Calculations on a (110) slab of tetragonal Ta₄BeAl (space group P4/mcc) with r²SCAN yield a surface energy γ of 2.99 J m⁻².
With r²SCAN+rVV10, we obtain for a (112̄1) slab of trigonal lead(IV) sulfide (space group P3̄m1) a surface energy γ of 0.31 J m⁻².
With r²SCAN+rVV10, we obtain for monoclinic Hg₂Zn₂TeSe₃ (space group C2) a density ρ of 6.95 g/cm3, a ΔE vs. competing phases of 47 meV atom⁻¹ and a cohesive energy Ec of 2.40 eV/atom.
With r²SCAN, we obtain for Sc3TiN4 (space group Cmmm) a volume per atom of 10.8 Å^3/atom.
With r²SCAN, from the Fermi surface, we obtain for rhombohedral Ca₂Rh₃Au (space group R3̄m) a mean plasma frequency of 3.31 eV.
Calculations on rhombohedral Cu₄Zn₃Ga₂ (space group R3̄m) with r²SCAN yield a net magnetization of 0.00 Bohr magnetons per atom.
With r²SCAN, we obtain for monoclinic In₃Se₂S₂ (space group C2/m) a calculated band gap of 0.00 eV.
Calculations on the (101) surface of ZnAl2Te4 (space group I-4) with r²SCAN+rVV10 yield a surface energy γ of 0.59 J m⁻².
With r²SCAN+rVV10, we obtain for Na2ZnSiO4 (space group Pc) a net magnetization of 0.00 Bohr magnetons per atom.
With Boltzmann equation in the hybrid HSE06, we obtain for GdTb(PO4)2 (space group I-4m2) a coherence (tunnelling) conductivity normalised to total κL at 300 K (HSE06 + BTE) of 2.58 % and a mean frequency-normalised phonon linewidth at 300 K from HSE06 Boltzmann transport of 1.06 %.
Calculations on triclinic Tl₂SiSe₃ (space group P1̄) with AMSET without the carriers' screening of phonons (r²SCAN's bands fitted to HSE06's, with spin-orbit coupling) yield a (S²σ)_max along the best-performing axis (n-type, T = 900 K, AMSET) of 6.9 μW/(cm K²), a σ (AMSET, ne = 10¹⁹ cm⁻³, T = 900 K) of 4 S/cm and an electron drift mobility μ computed using AMSET at a carrier density of 10¹⁹ cm⁻³ and 900 K of 3 cm² V⁻¹ s⁻¹.
Calculations on monoclinic Cu₂HgSiSe₂S₂ (space group C2) (temperature: 600, bands: hse06, doping: 19) with Boltzmann transport at a constant relaxation time (r²SCAN's bands fitted to HSE06's, with spin-orbit coupling) yield a Seebeck coefficient at 600 K and a hole concentration of 10¹⁹ cm⁻³ in the constant relaxation time approximation of 419 μV/K, a conductivity effective mass m*c for 10¹⁹ cm⁻³ p-type doping at 600 K of 0.66 m0, a complexity factor at 600 K under 10¹⁹ cm⁻³ hole doping of 2.8, a maximum p-type power factor at 600 K (τ = 10 fs) of 48.4 μW/(cm K²), a best-axis power factor S²σ at optimal hole doping at 600 K for a relaxation time of 10 fs of 59.5 μW/(cm K²) and a thermoelectric power factor (PF) anisotropy ratio, best/worst axis, with hole doping optimised for the best axis (T = 600 K) of 1.5.
Calculations on a (011) slab of orthorhombic MgFeCo (space group Imma) with r²SCAN yield a WF of 3.45 eV.
Calculations on trigonal SnV₂O₆ (space group P3̄1m) with r²SCAN yield a metric chroma (C*) of 12, a lightness L* of 49, a CIELAB red–green component of -4, a CIE b* of -11, a planar-surface αs of 74 % and a luminous transmittance in daylight (10 nm film) of 89 %.
Calculations on monoclinic FePO₄·H₂O (space group C2/c) with Boltzmann equation in r²SCAN+U yield an off-diagonal share of the phonon thermal conductivity at 300 K in an r2SCAN+U BTE calculation of 6.96 % and a mean phonon Γ/ω at 300 K (r2SCAN+U BTE) of 2.13 %.
Calculations on a (001) slab of triclinic La₂SbS₅ (space group P1̄) with r²SCAN yield a WF of 4.39 eV.
Calculations on CdZn4Se4S (space group Imm2) with r²SCAN yield a net magnetization of 0.00 Bohr magnetons per atom.
With r²SCAN+rVV10, we obtain for a (012) slab of monoclinic Hf₂NiAs (space group P2₁/m) (spin-unpolarized) a WF of 3.86 eV.
Calculations on alpha-LiAlO2 (space group R-3m) with HSE06 yield a calculated lowest direct bandgap of 8.57 eV, a density ρ of 3.43 g/cm3 and a ΔE vs. competing phases of -81 meV atom⁻¹. In the lab, it shows a density of 3.41 g/cm³ (α).
Calculations on trigonal SrGaGeH (space group P3m1) with HSE06 with spin-orbit coupling where it matters, over all directions yield an electron effective mass m* of 0.27 m0.
Calculations on shandite-type Co₃In₂S₂ with r²SCAN yield a K0 of 89 GPa.
Calculations on rhombohedral SnGe₄Te₄Se (space group R3m) (temperature: 600, bands: hse06, carriers: holes, doping: 19) with perturbation theory (r²SCAN) yield an ε_inf specified in the AMSET settings of 34.2.
With phonons alone in r²SCAN, at 300 K, we obtain for Mg2RuSi (space group P63/mmc) (spin-orbit: if heavy) an intrinsic (phonon-limited) resistivity ρe-ph at T = 300 K (r²SCAN plus SOC correction, if any) of 38.74 μΩ cm and a r2SCAN electron mean free path at 300 K, including any spin-orbit correction of 3.2 nm.
With r²SCAN+U+rVV10, we obtain for RbMnBr3 (space group P63cm) a net magnetization of 0.00 Bohr magnetons per atom.